DFT results

[In(C$_{10}$H$_8$N$_2$)(H$_2$O)$_4$]³⁺ complex in water, octahedral, singlet, ligand bound by 2 ring N; ligand, in any protonation state: 2,2′-bipyridine
functional: ωB97M-V/SMD//B3LYP-D4 with no outer waters
lowest Wiberg bond order from In to the ligand's ring N: 0.37
highest Wiberg bond order from In to the ligand's ring N: 0.38
lowest Wiberg bond order from In to water: 0.30
highest Wiberg bond order from In to water: 0.32